Within LAK on r2SCAN geometries, zinc-blende SiC (3C, F-43m) with 3.12% Mg substitution on the C sublattice (1.5×10²¹ dopants/cm³) (periodic impurity array (q = 0), undoped r2SCAN latt. params., site sym. 3m, w/o SOC) (remark: not checked against measurements; another form is close in energy, and other methods may prefer it; other states lie between the host-like edges) is found to have a calculated change in the band gap on doping (between the host-like band edges) of 0.151 eV.